Calculated properties

| Formula | Symmetry | Case | Method | Result |
|---|---|---|---|---|
| GeSb₂Se₅ | P1̄ | - | HSE06+D3 | net moment 0.00 μB per atom |
| AuFeZnSe₃ | P222 | - | r²SCAN+rVV10 | largest atomic moment 3.64 μB; magnetisation 0.00 T; size of the spin polarisation at Fermi level 0.00 %; lead of parallel spins over the best other order -216 meV per magnetic atom |
| Lu3MgZrN5 | Cm | - | DFT-r2SCAN | energy of formation -1.86 eV per atom |
| NbCo2CdP3 | Pm | - | r²SCAN+rVV10 | density 6.61 g/cm³; energy above competing phases 216 meV/atom; cohesive energy 4.51 eV/atom; states at Fermi level 0.54 per eV per atom |
| GaCo₂B | P6̄m2 | - | DFT-r2SCAN | volume 10.2 Å³ per atom |
| Mn9Cu3Ga4 | P4/mmm | (101) surface | DFT-r2SCAN | surface energy 1.46 J/m² |
| Bi₂SnHg | R3̄m | - | r²SCAN+rVV10 | bulk modulus 55 GPa |
| Li₃Bi (lithium bismuthide) | P6₃/mmc | - | r²SCAN+rVV10 | bulk modulus 27 GPa |